Calculated properties

Si(110) surface with each topmost Si atom bonded to one H atom, etch step (*Si)(*SiH)2Si(OH) + H2O(g) + H2O(g) → (*Si)(*SiH)Si(OH)2 + *SiH2 + H2O(g) (H2O breaking the Si-Si chain bond, with a second H2O as the proton's relay), cell area 1.25 nm²
functional: r2SCAN+rVV10
ν_imag(TS) (lower bound): 827 1/cm

YRu2Si2 [I4/mmm]
functional: r2SCAN + spin-orbit coupling + Boltzmann transport
remark: the same calculation in r2SCAN missed its lab check
ρph along the a axis at 373 K: 24.3 μΩ-cm
phonon-limited electrical resistivity along c at 373 K: 14.7 μΩ-cm
ρph,avg at 373 K (average over directions): 20.0 μΩ-cm

amorphous InGaZnO4 (cooled at 270 K/ps), O atom (bonded to 1 In, 1 Ga and 1 Zn; 3.38 Å from the defect) at an O vacancy (charge 0; the missing O was bonded to 2 In, 1 Ga and 1 Zn; nearest metals Ga at 1.5 Å, Zn at 2.2 Å, In at 2.3 Å, In at 2.8 Å and Ga at 3.3 Å)
functional: HSE06 on r2SCAN geometries
remark: such values missed their lab check; a learned potential made the glass
¹⁷O C_Q: 5.46 MHz

isolated neutral Na–Si diatomic system, b = 0 trajectory on the lowest electronic state found, as a function of relative translational energy
functional: scalar-relativistic MP2
remark: not checked against measurements
r_min at 1 eV: 1.903 angstrom
r_min at 3 eV: 1.725 angstrom
r_min at 10 eV: 1.392 angstrom
r_min at 30 eV: 1.061 angstrom
r_min at 100 eV: 0.789 angstrom
r_min at 300 eV: 0.581 angstrom